Computed values

Compound  Case  Method  Energy of the next electron configuration found above the lowest at 1 Å separation [eV]  Energy of the next electron configuration found above the lowest at 1.1 Å separation [eV]  Energy of the next electron configuration found above the lowest at 1.2 Å separation [eV]  Energy of the next electron configuration found above the lowest at 1.3 Å separation [eV]  Energy of the next electron configuration found above the lowest at 1.4 Å separation [eV]  Energy of the next electron configuration found above the lowest at 1.5 Å separation [eV]
an isolated pair of neutral Hf and Os atoms  lowest electronic state found  scalar-relativistic r²SCAN  0.31  0.38  0.39  0.41  0.48  0.62